First-principles data

Within r2SCAN+rVV10, PdSe5 in No. 2 is found to have an exfoliation energy of 21.7 meV/Å².
Within r²SCAN, Li2Pt in P6/mmm is found to have a density of 8.68 g/cm³, an energy above competing phases of -66 meV/atom, a cohesive energy of 3.50 eV/atom and a states at Fermi level of 0.22 per eV per atom.
Tl4Pb3Te2Se3 in No. 166 was studied in r2SCAN+rVV10, where its calculated band gap equals 0.17 eV.
LiZnGaF6 in P-31c was studied in r2SCAN+U, where its formation energy equals -2.89 eV per atom.
Within HSE06, Rh2TeBr5 in No. 2 is found to have a calculated least direct gap of 1.94 eV.
Within r²SCAN, LaYGe3 in No. 63 is found to have a volume of 23.5 Å³ per atom.
In experiments on TlSmTe2 (R-3m), the density is 7.08 g/cm³ (α-NaFeO2 type, X-ray density). Within r2SCAN+rVV10, TlSmTe2 in No. 166 is found to have a density of 7.17 g/cm³ and an energy above competing phases of -44 meV/atom.
MnWCl5 in No. 20 was studied in r2SCAN+U, where its density equals 3.59 g/cm³ and its energy above competing phases equals 78 meV/atom.
Within r2SCAN+U, TlNbF6 in Fm-3m is found to have a volume of 26.1 Å³ per atom.
BaMn(CO3)2 in No. 166 was studied in r²SCAN, where its volume equals 12.8 Å³ per atom.
Within r2SCAN+U, CsFeF3 in No. 15 is found to have a formation energy of -2.72 eV per atom.
Within r2SCAN+rVV10, Cs3Cd2F7 in No. 11 is found to have a magnetic moment of 0.00 μB per atom.